TiSnTe (P4/nmm) by r2SCAN (remark: doubtful: two programs disagree under PBEsol) → resistivity times mean free path, ρλ (along c) 373.9 10⁻¹⁶ Ω m²
HfPdZn4 (P4/mmm) by PBEsol → resistivity times mean free path, ρλ (along c) 20.03 10⁻¹⁶ Ω m²
InSi5 (P4/mmm), on the lattice of InAl5 by PBEsol → resistivity times mean free path, ρλ (along c) 10.40 10⁻¹⁶ Ω m²
Au2Al3 (P-3m1), lattice parameters set to Pt2Al3 values by r²SCAN+D3(BJ) → resistivity times mean free path, ρλ (along c) 17.36 10⁻¹⁶ Ω m²
TiCoSi (P63mc) by r2SCAN → resistivity times mean free path, ρλ (along c) 10.32 10⁻¹⁶ Ω m²
BaSrCa2Cu (P4/mmm) by r2SCAN → resistivity times mean free path, ρλ (along c) 27.61 10⁻¹⁶ Ω m²
LaIr3Ni2 (P6/mmm) by r2SCAN → resistivity times mean free path, ρλ (along c) 11.19 10⁻¹⁶ Ω m²
Y2La2O (P4/mmm), lattice parameters set to Y2Sc2O values by PBEsol → resistivity times mean free path, ρλ (along c) 9.774 10⁻¹⁶ Ω m²
BaAgAl (P4/nmm) by PBEsol → resistivity times mean free path, ρλ (along c) 39.28 10⁻¹⁶ Ω m²
C15 ZrCo2, -1.6% axial strain in the [001] direction by r2SCAN → resistivity times mean free path, ρλ (along c) 8.562 10⁻¹⁶ Ω m², energy relative to the unstrained cell 2.308 meV/atom, uniaxial stress, positive in tension -3.452 GPa
Mg3Au2In (P4/mmm) by PBEsol → resistivity times mean free path, ρλ (along c) 10.39 10⁻¹⁶ Ω m²
AuCd5 (P-62m), on the lattice of AuAg5 by r2SCAN → resistivity times mean free path, ρλ (along c) 9.082 10⁻¹⁶ Ω m²
ZnLaPt (P4/nmm) by r2SCAN → resistivity times mean free path, ρλ (along c) 37.29 10⁻¹⁶ Ω m²
IrPt3 (P4/mmm) by r2SCAN → resistivity times mean free path, ρλ (along c) 6.108 10⁻¹⁶ Ω m²
BaNbAuAs2 (I-4m2) by r2SCAN → resistivity times mean free path, ρλ (along c) 31.36 10⁻¹⁶ Ω m²
BaSrGa4 (P6/mmm) by r2SCAN → resistivity times mean free path, ρλ (along c) 70.42 10⁻¹⁶ Ω m²
Ta2Ti2GeSi (P4mm), lattice parameters set to Ta2V2GeSi values by r2SCAN → resistivity times mean free path, ρλ (along c) 27.04 10⁻¹⁶ Ω m²
In3P2As (P-3m1), -0.5% uniaxial strain along [0001] by PBEsol → resistivity times mean free path, ρλ (along c) 10.31 10⁻¹⁶ Ω m², energy relative to the unstrained cell 0.083 meV/atom, uniaxial stress, positive in tension -0.374 GPa
Ag5Sn (R32) by r2SCAN → resistivity times mean free path, ρλ (along c) 13.31 10⁻¹⁶ Ω m²
CaTaIr2Al (I-4m2), on the lattice of CaZrIr2Al by r2SCAN → resistivity times mean free path, ρλ (along c) 13.44 10⁻¹⁶ Ω m²
LaScAs (P4/nmm), lattice parameters set to SrScAs values by r2SCAN → resistivity times mean free path, ρλ (along c) 17.93 10⁻¹⁶ Ω m²
ZrPdGa (P-6m2) by r2SCAN → resistivity times mean free path, ρλ (along c) 4.955 10⁻¹⁶ Ω m²
ScHfNi (P4/nmm), lattice parameters set to YHfNi values by r2SCAN → resistivity times mean free path, ρλ (along c) 15.91 10⁻¹⁶ Ω m²
TiPtCu (P4/nmm) by r2SCAN → resistivity times mean free path, ρλ (along c) 23.58 10⁻¹⁶ Ω m²
Sr4ZnAu (P4/mmm) by r2SCAN (remark: doubtful) → resistivity times mean free path, ρλ (along c) 15.61 10⁻¹⁶ Ω m²
BaPt2In2 (I4/mmm) by r2SCAN → resistivity times mean free path, ρλ (along c) 19.36 10⁻¹⁶ Ω m²
LaIr3Zn2 (P6/mmm) by r2SCAN → resistivity times mean free path, ρλ (along c) 7.977 10⁻¹⁶ Ω m²
Au2Pd2SnSb (R3m) by PBEsol → resistivity times mean free path, ρλ (along c) 22.36 10⁻¹⁶ Ω m²
PdNiGe (P4/nmm), -1% axial strain in the [001] direction by r2SCAN → resistivity times mean free path, ρλ (along c) 30.14 10⁻¹⁶ Ω m², energy relative to the unstrained cell 0.887 meV/atom, uniaxial stress, positive in tension -2.151 GPa
nickel germanide (NiGe) (P6/mmm) by PBEsol → resistivity times mean free path, ρλ (along c) 6.750 10⁻¹⁶ Ω m², energy relative to the Pnma structure 95.37 meV/atom
Ca5Mg (P-6m2) by r2SCAN → resistivity times mean free path, ρλ (along c) 14.16 10⁻¹⁶ Ω m²
Hf4PtCu (P4/mmm) by r2SCAN → resistivity times mean free path, ρλ (along c) 38.98 10⁻¹⁶ Ω m²